* sinoite (Si₂N₂O), manganese on the silicon site, charge +1, spin 1, about C1 symmetry, nucleus: N with 1 Mn at 1.76 Å and 2 Si at 1.76 Å, 1.76 Å from the atom with the most spin, the higher in isotropic coupling's size of 2 such: DFT-HSE06 isotropic hyperfine parameter A_iso of ¹⁴N -3.91 MHz, nitrogen-14 anisotropic hyperfine parameter (A∥ − a)/2 -2.12 MHz, spin density integrated over the atom's Voronoi cell 0.005 electrons, s contribution to the site's PAW-sphere spin magnetisation -0.003 electrons, net p-electron spin within the atom's projector augmented-wave sphere -0.010 electrons